Computed values

| Compound | Method | Remark | Result |
|---|---|---|---|
| Ir_W in free-standing monolayer 2H-WSe2 | rev-vdW-DF2 | not checked against measurements | charge-neutral formation energy from face-centered cubic iridium and body-centered cubic tungsten 3.16 eV |
| La_Mo in free-standing monolayer 2H-MoS2 | r2SCAN+rVV10 | not checked against measurements | formation energy when neutral (from double-hcp La and bcc Mo) 2.39 eV |
| an adatom of Li on free-standing monolayer 2H-MoTe2 | rev-vdW-DF2 | a carrier spreads over the cell; not checked against measurements | uncharged-defect formation energy (μ_Li from bulk bcc Li) 0.15 eV |
| P adatom on free-standing monolayer 2H-WS2 | r2SCAN+rVV10 | the same atoms are lower as another defect; not checked against measurements | formation energy when neutral (from black P) 2.98 eV |
| Zr_Mo–V_Se complex in free-standing monolayer 2H-MoSe2 | r2SCAN+rVV10 | not checked against measurements | formation energy when neutral (from hcp Zr, bcc Mo and solid Se) 1.81 eV |
| K adatom on free-standing monolayer h-BN | HSE | the electrons may not be bound; lacks dispersion, which matters here; not checked against measurements | uncharged-defect formation energy (μ_K from bulk bcc K) 0.83 eV |